First-principles data

HSE06-D3(BJ)//r2SCAN+rVV10 with a ωB97M-V cluster correction predicts that the reaction Ta-O-H* + InMe3 → Ta-O-InMe2* + CH4 (next cycle's ligand exchange; following O-H* + TaCl5 → O-TaCl4* + HCl and then O-TaCl4* + H2O → O-TaCl3(OH)* + HCl and then O-TaCl3(OH)* + H2O → O-TaCl2(OH)2* + HCl and then O-TaCl2(OH)2* + H2O → O-TaCl(OH)3* + HCl and then O-TaCl(OH)3* + H2O → O-Ta(OH)4* + HCl; the grafted Ta is bonded to one O and one OH of the surface) on α-cristobalite SiO2(101) slab with 4.9 single Si–OH groups per square nanometer of surface (1.63 nm² surface cell) (remark: not checked against measurements) has an adsorption energy before reaction (negative if bound) of -1.05 eV, a reaction energy (from the separated reactants to the separated products) of -2.11 eV, a reaction energy (from the separated reactants to the adsorbed products, before desorption) of -2.23 eV and a desorption energy of the gaseous product of 0.12 eV.
HSE06-D3(BJ)//r2SCAN+rVV10 with a ωB97M-V cluster correction gives the etch step (*Ge)2(*GeH)Ge(CH3) + HCl(g) → (*Ge)2GeCl(CH3) + *GeH2 (HCl breaking the Ge-Ge dimer bond) on (2×1)-reconstructed Ge(100) surface with each dimer atom capped by a single H (1.28 nm² supercell) (remark: not checked against measurements) an adsorption energy before reaction (negative if bound) of -0.15 eV and a reaction energy (from the separated reactants to the product) of -0.51 eV.
rev-vdW-DF2//r2SCAN+rVV10 predicts that the etch step (*Si)2(*SiH)Si(NH2) + HCl(g) → (*Si)2SiCl(NH2) + *SiH2 (HCl breaking the Si-Si dimer bond) on (2×1)-reconstructed Si(100) surface with each dimer atom capped by a single H (1.18 nm² supercell) (remark: not checked against measurements; a proton is already shared or passed in the adsorbed state) has an adsorption energy before reaction (negative if bound) of -0.66 eV.